First-principles data

According to DFT-PBE, KBa4Sb3O (I4/mcm) (+2% uniaxial strain along [001], other dimensions held) has a strain energy per atom of 2.106 meV/atom and a uniaxial stress σ (positive in tension) of 0.929 GPa.